DFT results

Formula	Symmetry	Case	Theory	Result
tantalum vanadium silicide (TaVSi)	P4/nmm	(112) surface	r2SCAN	vacuum work function 4.36 eV
lithium silver iodide (Li4AgI5)	R3m	-	r2SCAN+rVV10	crystal density 4.51 g cm⁻³; energy above the lowest-energy combination of other phases 30 meV/atom; E_coh per atom 2.81 eV per atom
chromium osmium boride (Cr3OsB2)	Cm	-	r2SCAN	crystal density 9.92 g cm⁻³; energy above the lowest-energy combination of other phases 29 meV/atom; E_coh per atom 5.41 eV per atom; density of states at the Fermi level 0.28 per eV per atom
vanadium nickel phosphide (V4NiP)	I422	-	r2SCAN	V/N 12.4 Å^3/atom
intermetallic Y2Co17	R-3m	transition: Curie	PBE force theorem	Weiss constant θ from force-theorem Jij 1506 K; magnon bandwidth from the magnetic force theorem 684 meV; spin-wave stiffness D from the magnetic force theorem 756 meV Å²
TiSiAs	P4/nmm	-	r2SCAN+rVV10	crystal density 5.35 g cm⁻³; energy above the lowest-energy combination of other phases 33 meV/atom; E_coh per atom 4.95 eV per atom; density of states at the Fermi level 0.35 per eV per atom
lanthanum gadolinium oxide (LaGdO3)	P3m1	-	r2SCAN+rVV10	max. atomic moment 6.84 Bohr magnetons; μ_0M_s 0.00 T; E(lowest non-FM order) − E(FM) -1 meV per magnetic atom
CaZrAsN	P4/nmm	-	r2SCAN	formation energy -0.97 eV per atom
La5Sb3As	P63/mcm	-	r2SCAN	crystal density 6.66 g cm⁻³; energy above the lowest-energy combination of other phases 36 meV/atom; E_coh per atom 4.77 eV per atom; density of states at the Fermi level 0.60 per eV per atom
BeB2O4	Ibam	-	r2SCAN+rVV10	magnetization M 0.00 Bohr magnetons per atom
RbKBe2V2O8	P-3m1	-	r2SCAN+rVV10	formation energy -2.67 eV per atom
Sc2Zr3Sb3	P63/mcm	-	r2SCAN	V/N 22.3 Å^3/atom
potassium gold telluride (KAuTe2)	C2/m	-	HSEsol	V/N 36.5 Å^3/atom
vanadium fluoride (V2F7)	P2/c	-	r2SCAN+D4	crystal density 3.29 g cm⁻³
lithium chromium selenide (LiCrSe2)	Fd-3m	-	r2SCAN	V/N 18.4 Å^3/atom
BeBrF	Cmc21	-	HSE06	theoretical minimum direct band gap 7.04 eV; crystal density 2.68 g cm⁻³; energy above the lowest-energy combination of other phases 14 meV/atom